First-principles data

[r2SCAN on HSE06 geometries] m-HfO2, Sc_Hf, charge 0, spin 1/2, about C1 symmetry, nucleus: O with 3 Hf at 2.03 to 2.16 Å, 2.77 Å from the atom with the most spin (remark: a lower, rearranged state exists): oxygen-17 quadrupole coupling constant (QCC) = -1.31 MHz, net unpaired spin inside the atomic Voronoi polyhedron = 0.068 electrons
[r2SCAN on HSE06 geometries] low quartz (SiO2), O_i–Ge_Si center, charge +2, spin 1, about C1 symmetry, nucleus: O with 2 Si at 1.62 Å, 2.93 Å from the atom with the most spin: oxygen-17 quadrupole coupling constant (QCC) = -5.04 MHz, net unpaired spin inside the atomic Voronoi polyhedron = 0.010 electrons
[r2SCAN on HSE06 geometries] monoclinic ZrO2 (P21/c), Sn_Zr, charge +1, spin 1/2, about C1 symmetry, nucleus: O with 3 Zr at 2.04 to 2.18 Å, 2.87 Å from the atom with the most spin: oxygen-17 quadrupole coupling constant (QCC) = -1.26 MHz, net unpaired spin inside the atomic Voronoi polyhedron = 0.055 electrons
[r2SCAN on HSE06 geometries] corundum (Al2O3), Si_Al, charge 0, spin 1/2, about C3 symmetry, nucleus: O with 4 Al at 1.86 to 1.98 Å, 4.15 Å from the atom with the most spin, mean of 3 alike (remark: this charge is never the stable one): oxygen-17 quadrupole coupling constant (QCC) = 2.24 MHz, net unpaired spin inside the atomic Voronoi polyhedron = 0.004 electrons